DFT results

Q: What does r²SCAN give for hexagonal V4ZnC2S (11-20) in P-6m2 (6.0 Å film)?
A: The surface formation energy is 2.3 J m⁻².